Calculated properties

Formula & Space group & Case & Theory & Remark & Result \\
\hline
reaction C2* → 2 C* on Sc/Si-terminated ScSi(010) (axes c < a < b) & - & - & harmonic transition-state theory on optB88-vdW//rev-vdW-DF2 & the same calculation in rev-vdW-DF2 missed its lab check on barriers & log10 of the forward rate coefficient in s⁻¹ at 200 °C -13.4; log10 of the forward rate coefficient in s⁻¹ at 300 °C -8.8; log10 of the forward rate coefficient in s⁻¹ at 400 °C -5.6; 300 °C reverse rate constant per site at unit coverages, log10(k/s⁻¹) 3.0 \\
Zn$_{0.67}$Mg$_{0.33}$O (wurtzite), Ce content 2.08% of cation sites, compensating cation vacancies 2.08% of cation sites & - & stress-free, Zn$_{30}$Mg$_{16}$CeO$_{48}$ SQS supercell, one configuration, monodomain & DFT-LDA & the same calculation in r2SCAN+rVV10 missed its lab check & piezoelectric strain coefficient d$_{33}$ 15.0 pm/V; piezoelectric strain coefficient d$_{31}$ -6.6 pm/V; piezoelectric strain coefficient d$_{15}$ -9.8 pm/V; d$_{33}$,f of a substrate-clamped film along the c axis 8.14 pm/V \\
W$_2$N (ditungsten nitride) & I4$_1$/amd & - & DFT (r2SCAN) & not checked against measurements; the lattice has imaginary phonons at 295 K in one or more functionals & PDOS_W-s(E$_F$)/ΣPDOS(E$_F$) 2 %; percentage W p character of the projected density of states at the Fermi level 2 %; percentage W d character of the projected density of states at the Fermi level 87 %; PDOS_N-s(E$_F$)/ΣPDOS(E$_F$) 1 %; percentage N p character of the projected density of states at the Fermi level 8 % \\
vertical heterostructure of one InSe monolayer on one polar α-In$_2$Se$_3$-type Al$_2$Te$_3$ monolayer & - & 1×1 on 1×1 unit cells, polar layer strained to match, value with its dipole toward InSe minus value with it pointing away & rev-vdW-DF2 & not checked against measurements; rough, as the gap is nearly or fully closed & energy difference per unit area (final minus initial) 0.44 meV/Å²; change in the electrostatic potential step ΔV (vacuum above minus vacuum below) 2.311 V; shift in CB offset, InSe edge minus polar-layer edge -1.090 eV; change in the atom-averaged electrostatic potential difference V(InSe) − V(polar layer) 1.056 V \\
Ti + Te system (two neutral atoms in free space) & - & lowest electronic state found, relative to the separated-atom limit & scalar-relativistic MP2 & not checked against measurements & V(r = 0.25 Å) 11604.7 eV; V(r = 0.3 Å) 7473.2 eV; V(r = 0.35 Å) 5042.7 eV; V(r = 0.4 Å) 3541.7 eV; V(r = 0.45 Å) 2575.4 eV; V(r = 0.5 Å) 1914.8 eV \\
Si(110), with one H on each top Si atom versus amorphous SiO2 with 4.1 OH per nm² & - & initial uptake of SiCl4 with no inhibitor, under 10 Pa of precursor & transition-state theory on HSE06-D3(BJ)//r2SCAN+rVV10 (no better than guessing on published processes) & r2SCAN+rVV10 missed its lab check on sticking probabilities; first steps on ideal surfaces, not a film's selectivity; one patch of a glass that a learned potential made; the limits are for a further step that takes 1 s or no time; the reference surface relaxed to a lower form; the slab has a lower form; this approach missed its lab check on selectivity & lower limit of log10 of the uptake rate on H-terminated Si(110) over that on SiO2 (400 °C) -13.0; lower limit of log10 of the uptake rate on H-terminated Si(110) over that on SiO2 (500 °C) -11.2; lower limit of log10 of the uptake rate on H-terminated Si(110) over that on SiO2 (600 °C) -9.8; upper limit of log10 of the uptake rate on H-terminated Si(110) over that on SiO2 (400 °C) -6.7; upper limit of log10 of the uptake rate on H-terminated Si(110) over that on SiO2 (500 °C) -5.8; upper limit of log10 of the uptake rate on H-terminated Si(110) over that on SiO2 (600 °C) -5.0 \\
otherwise H-covered Si(001)-2×1 & - & reaction SiH2CH3* → SiH* + CH4(g) (elimination from an adsorbed fragment; the group's CH3 leaves with one of its own H atoms) at the two atoms of one dimer (Ge-SiH2CH3 and Ge-H), 2.36 nm² cell & transition-state theory on ωB97M-V//r2SCAN+rVV10 & not checked against measurements & log10 of the rate constant in s⁻¹ at 400 °C -8.7; log10 of the rate constant in s⁻¹ at 600 °C -3.6; log10 of the rate constant in s⁻¹ at 800 °C -0.5; log10 of the rate constant in s⁻¹ at 1000 °C 1.7 \\
bare rutile TiO2(110) & - & etch step Br2(g) → Br (on 1 O) + Br (on 1 Ti) (Br2 breaking its Br-Br bond), 1.15 nm² cell & HSE06-D3(BJ)//r2SCAN+rVV10 & not checked against measurements; sensitive to the slab's thickness & E$_{ads}$ before reaction (negative = bound) -0.80 eV; reaction energy relative to the separated reactants -0.51 eV \\